First-principles data

alpha-sodium metavanadate by r²SCAN+U => magnetization M 0.00 μ_B/atom